Relaxed structures from a DFT study of Y on Al's site next to interstitial N in AlN (P63mc)

They can include metastable forms, forms that only their symmetry keeps from distorting, and reference structures, such as a clean host or a free molecule. Many lattices were held, and may come from another functional. Learned potentials proposed many of the starting structures, and made any amorphous part.

A supercell with the defect (35 Al, 37 N and 1 Y atoms, charge +3), relaxed in r2SCAN:
73
Lattice="-7.7678 -2.6908 -4.9789 7.7678 2.6908 -4.9789 4.6607 -8.0725 4.9789" pbc="T T T"
N 1.533 -0.886 -8.137
N -1.557 -0.926 -8.044
Al 0.003 -1.778 -7.482
N -1.574 -4.484 -5.566
N 1.519 -4.5 -5.564
N -3.135 -1.828 -5.607
N 0.03 -1.792 -5.597
N 3.124 -1.806 -5.567
N 4.692 0.9 -5.588
N 4.657 -4.484 -5.45
Al -3.124 -3.594 -4.971
Al -0.012 -3.571 -4.983
Al 3.01 -3.563 -4.983
Al -1.566 -0.978 -5.042
Al 1.58 -0.919 -4.996
Al 4.661 -0.886 -4.979
Al 1.525 -6.265 -4.928
Al 4.682 -6.323 -4.902
Al 6.224 1.757 -4.944
N -1.54 -1.084 -3.172
N -3.133 -3.61 -3.073
N 0.041 -3.583 -3.098
N 3.072 -3.587 -3.083
N 6.201 -3.557 -3.069
N 1.571 -0.905 -3.089
N 4.641 -0.905 -3.09
N 7.721 -0.855 -3.085
N 1.528 -6.256 -3.05
N -4.752 -6.189 -2.989
N -1.482 -6.147 -3.005
N 4.684 -6.281 -2.891
Al 4.645 -4.442 -2.947
Al 3.011 -7.229 -2.555
Al 6.355 -7.217 -2.603
Al 0.007 -7.158 -2.469
Al 1.54 -4.483 -2.466
Al 7.735 -4.465 -2.489
Al -4.718 -4.4 -2.47
Al -1.512 -4.361 -2.467
Al -3.1 -1.824 -2.504
Al 0.028 -1.831 -2.508
Al 3.123 -1.808 -2.487
Al 6.194 -1.757 -2.483
Al 9.227 -1.739 -2.466
Al 4.678 0.872 -2.506
Al -3.11 -6.677 -2.289
N 6.383 -7.275 -0.762
Al 4.741 -6.494 -0.66
N -1.568 -9.85 -0.613
N -0.008 -7.175 -0.604
N 3.059 -7.226 -0.614
N -1.55 -4.46 -0.585
N 1.558 -4.459 -0.585
N 7.746 -4.481 -0.584
N 0 -1.786 -0.62
N 3.115 -1.822 -0.599
N 10.881 -4.477 -0.361
Al 0.037 -8.948 -0.029
Al 1.519 -6.252 -0.044
Al 7.809 -6.289 -0.039
Al -1.476 -6.222 0.007
N 4.645 -4.658 -0.049
Al -0.008 -3.562 0.01
Al 1.547 -0.921 -0.047
Al 3.01 -3.536 0.102
Al 6.305 -3.508 0.083
N 5.081 -6.42 1.308
N 4.786 -5.205 1.257
N 0.052 -8.929 1.847
N 1.394 -6.161 1.83
N 7.805 -6.251 1.87
Y 3.208 -7.118 2.419
Al 6.418 -7.259 2.509

A supercell with the defect (35 Al, 37 N and 1 Y atoms, charge +3), relaxed in HSE06:
73
Lattice="-7.7678 -2.6908 -4.9789 7.7678 2.6908 -4.9789 4.6607 -8.0725 4.9789" pbc="T T T"
N 1.533 -0.886 -8.138
N -1.556 -0.926 -8.046
Al 0.004 -1.777 -7.483
N -1.573 -4.483 -5.566
N 1.518 -4.5 -5.564
N -3.136 -1.829 -5.608
N 0.031 -1.791 -5.598
N 3.124 -1.805 -5.566
N 4.691 0.901 -5.589
N 4.657 -4.483 -5.447
Al -3.125 -3.594 -4.97
Al -0.011 -3.569 -4.983
Al 3.009 -3.562 -4.985
Al -1.567 -0.981 -5.044
Al 1.581 -0.918 -4.995
Al 4.661 -0.886 -4.98
Al 1.526 -6.265 -4.93
Al 4.681 -6.325 -4.904
Al 6.224 1.755 -4.945
N -1.541 -1.088 -3.173
N 1.528 -6.256 -3.052
N -3.133 -3.613 -3.072
N 0.044 -3.582 -3.098
N 3.073 -3.586 -3.084
N 6.2 -3.556 -3.07
N 1.571 -0.901 -3.088
N 4.641 -0.905 -3.09
N 7.722 -0.855 -3.085
N -4.75 -6.19 -2.985
N -1.481 -6.144 -3.002
Al 4.645 -4.442 -2.957
N 4.683 -6.28 -2.89
Al 3.009 -7.231 -2.556
Al 6.356 -7.217 -2.603
Al 0.007 -7.157 -2.47
Al 1.542 -4.483 -2.467
Al 7.735 -4.464 -2.49
Al -4.719 -4.4 -2.47
Al -1.509 -4.359 -2.468
Al -3.1 -1.828 -2.505
Al 0.028 -1.833 -2.51
Al 3.122 -1.808 -2.489
Al 6.194 -1.756 -2.484
Al 9.227 -1.74 -2.466
Al 4.677 0.873 -2.508
Al -3.106 -6.672 -2.287
N 6.381 -7.274 -0.761
Al 4.739 -6.502 -0.664
N -1.567 -9.849 -0.611
N -0.008 -7.174 -0.604
N 3.057 -7.228 -0.616
N -1.549 -4.458 -0.585
N 1.561 -4.459 -0.585
N 7.745 -4.48 -0.584
N 0.001 -1.786 -0.621
N 3.116 -1.823 -0.599
N 10.883 -4.477 -0.369
Al 0.038 -8.948 -0.029
Al 1.519 -6.252 -0.044
Al 7.808 -6.288 -0.039
Al -1.473 -6.22 0.006
N 4.645 -4.672 -0.027
Al -0.007 -3.562 0.01
Al 1.548 -0.921 -0.048
Al 3.008 -3.534 0.107
Al 6.313 -3.502 0.089
N 4.783 -5.204 1.249
N 5.065 -6.412 1.315
N 0.053 -8.928 1.848
N 1.398 -6.163 1.831
N 7.804 -6.25 1.871
Y 3.199 -7.131 2.419
Al 6.419 -7.257 2.513

A supercell with the defect (35 Al, 37 N and 1 Y atoms, charge +3), relaxed in PBEsol:
73
Lattice="-7.7678 -2.6908 -4.9789 7.7678 2.6908 -4.9789 4.6607 -8.0725 4.9789" pbc="T T T"
N 1.531 -0.89 -8.141
N -1.557 -0.928 -8.048
Al 0.004 -1.778 -7.483
N -1.575 -4.479 -5.567
N 1.518 -4.5 -5.562
N -3.135 -1.827 -5.607
N 0.029 -1.789 -5.596
N 3.126 -1.812 -5.564
N 4.691 0.899 -5.588
N 4.657 -4.489 -5.451
Al -3.125 -3.591 -4.969
Al -0.013 -3.569 -4.984
Al 3.016 -3.571 -4.978
Al -1.568 -0.973 -5.041
Al 1.581 -0.921 -4.993
Al 4.66 -0.887 -4.98
Al 6.225 1.755 -4.95
Al 1.523 -6.266 -4.934
Al 4.68 -6.318 -4.894
N -1.541 -1.066 -3.166
N 1.524 -6.254 -3.054
N -3.134 -3.608 -3.071
N 0.039 -3.579 -3.099
N 3.071 -3.588 -3.074
N 6.203 -3.558 -3.059
N 1.569 -0.902 -3.088
N 4.64 -0.905 -3.091
N 7.722 -0.857 -3.084
N -4.754 -6.19 -2.992
N -1.481 -6.146 -3.01
N 4.682 -6.287 -2.88
Al 4.645 -4.442 -2.894
Al 3.005 -7.232 -2.559
Al 6.36 -7.22 -2.612
Al 0.004 -7.157 -2.47
Al 1.536 -4.483 -2.466
Al 7.743 -4.468 -2.488
Al -4.72 -4.399 -2.468
Al -1.515 -4.357 -2.466
Al -3.1 -1.818 -2.503
Al 0.026 -1.826 -2.509
Al 3.121 -1.806 -2.488
Al 6.193 -1.754 -2.484
Al 9.231 -1.741 -2.465
Al 4.676 0.871 -2.508
Al -3.11 -6.677 -2.288
N 6.393 -7.282 -0.767
Al 4.743 -6.507 -0.675
N -1.57 -9.849 -0.606
N -0.011 -7.174 -0.602
N 3.053 -7.226 -0.619
N -1.552 -4.464 -0.583
N 1.557 -4.461 -0.584
N 7.743 -4.484 -0.585
N 0 -1.789 -0.621
N 3.117 -1.82 -0.601
N 10.881 -4.477 -0.369
N 4.642 -4.661 -0.058
Al 1.548 -0.922 -0.052
Al 0.036 -8.948 -0.032
Al 1.521 -6.255 -0.043
Al 7.808 -6.29 -0.037
Al -1.483 -6.227 0.013
Al -0.008 -3.565 0.01
Al 3.01 -3.534 0.098
Al 6.304 -3.505 0.077
N 4.788 -5.199 1.242
N 5.083 -6.423 1.296
N 0.055 -8.926 1.844
N 1.41 -6.169 1.836
N 7.805 -6.248 1.872
Y 3.227 -7.106 2.42
Al 6.411 -7.253 2.511

A supercell with the defect (35 Al, 37 N and 1 Y atoms, charge +3), relaxed in RPBE:
73
Lattice="-7.7678 -2.6908 -4.9789 7.7678 2.6908 -4.9789 4.6607 -8.0725 4.9789" pbc="T T T"
N 1.53 -0.89 -8.142
N -1.557 -0.931 -8.044
Al 0.004 -1.778 -7.481
N -1.574 -4.477 -5.569
N 1.521 -4.501 -5.561
N -3.137 -1.827 -5.606
N 0.03 -1.788 -5.595
N 3.127 -1.817 -5.563
N 4.693 0.899 -5.588
N 4.656 -4.494 -5.473
Al -3.125 -3.592 -4.97
Al -0.011 -3.569 -4.986
Al 3.025 -3.577 -4.975
Al -1.568 -0.972 -5.04
Al 1.583 -0.923 -4.993
Al 4.66 -0.888 -4.982
Al 1.521 -6.265 -4.929
Al 4.681 -6.309 -4.886
Al 6.226 1.754 -4.946
N -1.541 -1.064 -3.166
N -3.134 -3.609 -3.071
N 0.04 -3.579 -3.1
N 3.075 -3.592 -3.068
N 6.199 -3.561 -3.053
N 1.569 -0.902 -3.088
N 4.639 -0.905 -3.093
N 7.721 -0.857 -3.084
N 1.522 -6.254 -3.049
N -4.756 -6.19 -2.999
N -1.478 -6.144 -3.017
N 4.684 -6.287 -2.875
Al 4.645 -4.443 -2.84
Al 3.003 -7.233 -2.562
Al 6.364 -7.222 -2.612
Al 0.002 -7.156 -2.468
Al 1.535 -4.483 -2.465
Al 7.744 -4.468 -2.489
Al -4.721 -4.4 -2.468
Al -1.514 -4.357 -2.466
Al -3.099 -1.818 -2.503
Al 0.025 -1.826 -2.509
Al 3.121 -1.805 -2.49
Al 6.193 -1.754 -2.485
Al 9.23 -1.741 -2.465
Al 4.676 0.87 -2.506
Al -3.109 -6.669 -2.299
N 6.395 -7.283 -0.766
Al 4.742 -6.51 -0.682
N -1.574 -9.847 -0.607
N -0.016 -7.174 -0.599
N 3.051 -7.227 -0.62
N -1.553 -4.468 -0.582
N 1.555 -4.462 -0.585
N 7.747 -4.485 -0.586
N -0.001 -1.79 -0.621
N 3.117 -1.818 -0.603
N 10.882 -4.476 -0.352
N 4.646 -4.65 -0.097
Al 1.546 -0.921 -0.053
Al 0.035 -8.948 -0.032
Al 1.519 -6.255 -0.043
Al 7.81 -6.29 -0.038
Al -1.494 -6.233 0.016
Al -0.009 -3.566 0.01
Al 3.009 -3.534 0.091
Al 6.306 -3.504 0.069
N 4.789 -5.197 1.23
N 5.083 -6.422 1.288
N 0.057 -8.926 1.844
N 1.409 -6.168 1.836
N 7.805 -6.246 1.872
Y 3.228 -7.102 2.435
Al 6.416 -7.254 2.514
